the Nb2V3Mo2(0001) surface [R-3m] (film thickness 6.2 Å) was studied in r²SCAN, where its average DOS within approximately ±0.2 eV of the Fermi level equals 0.753 states/eV per atom, its degree of spin polarisation around EF equals 5.96 % and its maximum site-projected spin moment equals 2.400 μ_B.
A (110) thin film of CrAl (~11 Å thick, outermost Al replaced by In) was studied in WC (remark: doubtful), where its average DOS within approximately ±0.2 eV of the Fermi level equals 0.802 states/eV per atom, its degree of spin polarisation around EF equals 1.93 % and its maximum site-projected spin moment equals 2.189 μ_B.
Within r²SCAN+rVV10, the Yb3Co(100) surface [Pnma] (film thickness 10.7 Å) is found to have an average DOS within approximately ±0.2 eV of the Fermi level of 7.624 states/eV per atom.
Zr2TiN [P63/mmc] was studied in HISS, where its average DOS within approximately ±0.2 eV of the Fermi level equals 0.399 states/eV per atom.
Within GGA-PBEsol, the LaNbPO(100) surface [P4/nmm] (film thickness 12.0 Å) is found to have an average DOS within approximately ±0.2 eV of the Fermi level of 0.412 states/eV per atom.
the YbNiGa(001) surface [Pnma] (film thickness 7.3 Å) was studied in HSE (remark: doubtful), where its average DOS within approximately ±0.2 eV of the Fermi level equals 0.486 states/eV per atom.
Within r²SCAN, the Hf2Ge(101) surface [I4/mcm] (film thickness 4.1 Å) is found to have an average DOS within approximately ±0.2 eV of the Fermi level of 0.946 states/eV per atom.
Within optB86b-vdW, the Ag4Al3(110) surface [C2/m] (film thickness 8.3 Å) (remark: doubtful) is found to have an average DOS within approximately ±0.2 eV of the Fermi level of 0.292 states/eV per atom.